| crystal | space group | theory | remark | mixing energy relative to NbSiSe and NbGeSe in the P4/nmm structure [meV atom⁻¹] |
|---|---|---|---|---|
| Nb2SiGeSe2 | P-4m2 | optPBE-vdW | doubtful: the reference from which the result counts may be unsound | 0.265 |